Compound	Symmetry	Method	Result
Sn2Nb2O7	P2/c	r2SCAN	incompressibility 32 GPa
La4Si2PO8Cl	P21/m	r2SCAN+rVV10	ρ 5.25 g/cm3; E_compound − E_competing phases 32 meV per atom; crystal binding energy relative to isolated atoms 6.70 eV atom⁻¹